Simulation summary

crystal & case & functional & remark & result \\
\hline
single-silanol-terminated (101) surface of α-cristobalite SiO$_2$ with a hydroxyl density of 4.9 nm⁻² & etch step (*O)3ZrF + HF(g) + H2O(g) → (*O)2ZrF2···*OH + H2O(g) (HF adding across the Zr-O back bond, with H2O as the proton's relay; Zr in place of the reacting Si atom), 1.63 nm² cell & HSE06-D3(BJ)//r2SCAN+rVV10 & - & calculated electronic band gap of the thin slab prior to the step, with surface states included 7.64 eV; energy of the highest occupied state of the initial slab, referenced to vacuum -9.11 eV; position of the slab's lowest empty level prior to reaction, with the vacuum level set to zero -1.47 eV; calculated thin-slab band gap including surface states after the reaction step and removal of any gaseous product 7.24 eV; vacuum-referenced energy of the slab's highest occupied state after reaction and desorption of any volatile product -9.27 eV; E$_{LUMO}$ of the reacted slab (E$_{vac}$ = 0, any gas product removed) -2.03 eV \\
(2×1) Si(100) with one fluorine atom chemisorbed on each atom of the surface dimers & etch step (*Si)SiF3 + H2O(g) → *SiH + SiF3(OH)(g) (H2O breaking the last Si-Si back bond; once the site has reacted with 2 F2), 1.18 nm² cell & HSE06-D3(BJ)//r2SCAN+rVV10 & its k-points omit Γ, so the gap may be too wide; may include the relief of strain in an etched pit & calculated thin-slab band gap including surface states after the reaction step and removal of any gaseous product 2.09 eV; vacuum-referenced energy of the slab's highest occupied state after reaction and desorption of any volatile product -7.15 eV; E$_{LUMO}$ of the reacted slab (E$_{vac}$ = 0, any gas product removed) -5.07 eV \\